DFT results

## intermetallic Hf₅In (P4/mmm, No. 123), Ti-on-Hf substitution (TiHf) (site 3 of 3), 1 in 20
OFR2 results
density of states N(E) averaged over approximately E_F ± 0.4 eV: 1.071 states/eV per atom

## CdGaHgLiTe₄ (I4̄, No. 82)
DFT (PBEsol) results
volume: 32 Å^3/atom

## intermetallic LaAuBi (P6₃/mmc, No. 194), neutral Au monovacancy (VAu), 36-atom cell
r2SCAN+rVV10 results
remark: doubtful
net magnetic moment of the simulation cell (spin only): 0.333 Bohr magnetons
highest spin moment of any atom: 0.032 Bohr magnetons

## Be4B (P4/nmm), Zn substituting for Be (11-fold site), 2.5% Zn
v2-sregTM results
density of states N(E) averaged over approximately E_F ± 0.4 eV: 0.088 states/eV per atom

## Zr4NbZn5 (P4/mmm)
r2SCAN meta-GGA results
density of states N(E) averaged over approximately E_F ± 0.4 eV: 0.544 states/eV per atom

## Br₅ClCs₂Ir (I4mm, No. 107)
r2SCAN meta-GGA results
lattice constant a: 7.444 Å
c-axis length: 11.00 Å

## Cs2BaCd2Te4 (C2/m), (010) surface, 7.1 Å film
r2SCAN meta-GGA results
calculated electronic band gap: 0.8 eV

## scandium chromium sulfide (ScCrS₃) (R3̄, No. 148), Lu-on-Sc substitution (LuSc), 1 in 6
r2SCAN meta-GGA results
net magnetic moment of the simulation cell (spin only): 18 Bohr magnetons
highest spin moment of any atom: 2.881 Bohr magnetons

## RuIr3 (P4/mmm), neutral Ir vacancy (next to 12 Ir), 32-atom cell, Ir-rich
SG4 results
formation enthalpy: 2.1 eV

## intermetallic W₂Mo₂Co (Cm, No. 8)
PET-OMat-S (machine-learned potential) results
incompressibility: 237 GPa

## palladium telluride (Pd₄Te) (P4̄2₁c, No. 114), (110) surface plane, 11.4 Å film
HISS results
work function: 4.9 eV

## titanium aluminum carbide (Ti₂AlC) (R3̄m, No. 166), neutral antisite Ti on the Al sublattice (TiAl), 28-atom cell, from the pure elements
PET-OMAD-S (machine-learned potential) results
formation enthalpy: 0.9 eV